DFT (PBEsol) run on TiNi5(010) slab (space group Cmmm), film 5.3 angstroms in thickness finished: work function = 4.7 eV
WC run on LuLaO2(11-20) slab (space group R-3m), film 6.7 angstroms in thickness finished: work function = 1.9 eV
r2SCAN meta-GGA run on Au3Ag6In2, (001) film, about 10 Å thick (on the ordered crystal's own axes), with Bi for the outermost Ag (remark: doubtful) finished: work function = 3.8 eV
r2SCAN meta-GGA run on Hf2Ni2Zn3(100) slab (space group C2/m), film 8.2 angstroms in thickness finished: work function = 3.8 eV
HSE06 hybrid DFT run on La2AsTe(110) slab (space group P4/mmm), film 6.3 angstroms in thickness finished: work function = 2.9 eV
HSE06 hybrid DFT run on BaPt2Sb2(110) slab (space group C2/m), film 9.5 angstroms in thickness finished: work function = 3.8 eV
vdW-DF3-opt2 run on CaY3Bi4(010) slab (space group P2/c), film 8.8 angstroms in thickness finished: work function = 4.4 eV
DFT (PBEsol) run on PrCrO4 (space group I41/amd), (100) surface, 10.8 Å film finished: work function = 4.6 eV